DFT results

Within r2SCAN+rVV10, cubic Ba₄Bi₃ intermetallic [I4̄3d, #220] is found to have a colour CIELAB (L*) of 66, a colour CIELAB (a*) of 3, a colour CIELAB (b*) of 4 and a colour CIELAB (C*) of 5. Within r2SCAN+rVV10, monoclinic cobalt platinum telluride CoPtTe₄ [P2/m, #10] is found to have a colour CIELAB (L*) of 80, a colour CIELAB (a*) of -2, a colour CIELAB (b*) of 2 and a colour CIELAB (C*) of 3. Within DFT (r2SCAN), CaMg2Zn3 [P63/mmc] is found to have a colour CIELAB (L*) of 90, a colour CIELAB (a*) of 0.00, a colour CIELAB (b*) of 0.00 and a colour CIELAB (C*) of 0.00. Within DFT (r2SCAN), monoclinic Mg₂Cu₂Zn intermetallic [C2/c, #15] is found to have a colour CIELAB (L*) of 91, a colour CIELAB (a*) of 0.00, a colour CIELAB (b*) of 4 and a colour CIELAB (C*) of 4. Within DFT (r2SCAN), orthorhombic Y₂InAl₂ intermetallic [Cmmm, #65] is found to have a colour CIELAB (L*) of 78, a colour CIELAB (a*) of 3, a colour CIELAB (b*) of -1 and a colour CIELAB (C*) of 4. Within DFT (r2SCAN), YNiIr2Si2 [Imma] is found to have a colour CIELAB (L*) of 75, a colour CIELAB (a*) of 3, a colour CIELAB (b*) of 3 and a colour CIELAB (C*) of 5. Within DFT (r2SCAN), Ba2Pt4AgSb3 [P-4m2] is found to have a colour CIELAB (L*) of 76, a colour CIELAB (a*) of -4, a colour CIELAB (b*) of 9 and a colour CIELAB (C*) of 10. orthorhombic Nd₃Ag₄Sn₄ intermetallic [Immm, #71] was studied in DFT (r2SCAN), where its colour CIELAB (L*) equals 75, its colour CIELAB (a*) equals 0.00, its colour CIELAB (b*) equals -3 and its colour CIELAB (C*) equals 3. monoclinic La₂RhZnIn intermetallic [P2₁/m, #11] was studied in DFT (r2SCAN), where its colour CIELAB (L*) equals 78, its colour CIELAB (a*) equals 0.00, its colour CIELAB (b*) equals 2 and its colour CIELAB (C*) equals 2. orthorhombic palladium gallium germanide Pd₅Ga₂Ge [Pbam, #55] was studied in DFT (r2SCAN), where its colour CIELAB (L*) equals 79, its colour CIELAB (a*) equals 1, its colour CIELAB (b*) equals 6 and its colour CIELAB (C*) equals 6. Ca4ScIn5 [P4/mmm] was studied in DFT (r2SCAN), where its colour CIELAB (L*) equals 81, its colour CIELAB (a*) equals 1, its colour CIELAB (b*) equals 2 and its colour CIELAB (C*) equals 2. La2Zn4GeSi3 [P-4m2] was studied in DFT (r2SCAN), where its colour CIELAB (L*) equals 81, its colour CIELAB (a*) equals 1, its colour CIELAB (b*) equals 0.00 and its colour CIELAB (C*) equals 1. Within DFT (r2SCAN), Ti6Ni16Si7 [Fm-3m] is found to have a colour CIELAB (L*) of 79, a colour CIELAB (a*) of 1, a colour CIELAB (b*) of 3 and a colour CIELAB (C*) of 3. Sc3Rh4Ge [P4/mmm] was studied in DFT (r2SCAN), where its colour CIELAB (L*) equals 70, its colour CIELAB (a*) equals 5, its colour CIELAB (b*) equals 3 and its colour CIELAB (C*) equals 6. Within DFT (r2SCAN), CaCuAlGe2 [I-4m2] is found to have a colour CIELAB (L*) of 75, a colour CIELAB (a*) of 0.00, a colour CIELAB (b*) of -4 and a colour CIELAB (C*) of 4. Within DFT (r2SCAN), tetragonal Ru₂GaAl intermetallic [P4/mmm, #123] is found to have a colour CIELAB (L*) of 60, a colour CIELAB (a*) of 17, a colour CIELAB (b*) of -14 and a colour CIELAB (C*) of 22. Sn6SbSe3S2 [C2/m] was studied in r2SCAN+rVV10, where its colour CIELAB (L*) equals 83, its colour CIELAB (a*) equals -2, its colour CIELAB (b*) equals -1 and its colour CIELAB (C*) equals 2. CaY2MgAu4 [R-3m] was studied in DFT (r2SCAN), where its colour CIELAB (L*) equals 74, its colour CIELAB (a*) equals 17, its colour CIELAB (b*) equals 5 and its colour CIELAB (C*) equals 17. Ba2Sr3Si7 [P-62m] was studied in DFT (r2SCAN), where its colour CIELAB (L*) equals 68, its colour CIELAB (a*) equals -2, its colour CIELAB (b*) equals -6 and its colour CIELAB (C*) equals 6. orthorhombic Ag₅Al₃ intermetallic [Fmm2, #42] was studied in DFT (r2SCAN), where its colour CIELAB (L*) equals 89, its colour CIELAB (a*) equals 0.00, its colour CIELAB (b*) equals 3 and its colour CIELAB (C*) equals 3. Within r2SCAN+rVV10, monoclinic Y₆BiSb₂Se₃ [C2/m, #12] is found to have a colour CIELAB (L*) of 60, a colour CIELAB (a*) of 2, a colour CIELAB (b*) of -7 and a colour CIELAB (C*) of 8. Within DFT (r2SCAN), tetragonal praseodymium ruthenium boride PrRu₄B₄ [I4₁/acd, #142] is found to have a colour CIELAB (L*) of 80, a colour CIELAB (a*) of 0.00, a colour CIELAB (b*) of 3 and a colour CIELAB (C*) of 3. Zr5MoN6 [C2/m] was studied in DFT (r2SCAN), where its colour CIELAB (L*) equals 88, its colour CIELAB (a*) equals -1, its colour CIELAB (b*) equals 4 and its colour CIELAB (C*) equals 4. Within DFT (r2SCAN), orthorhombic Sc₄Cu₃Ag intermetallic [Pmmm, #47] is found to have a colour CIELAB (L*) of 67, a colour CIELAB (a*) of 9, a colour CIELAB (b*) of 8 and a colour CIELAB (C*) of 12.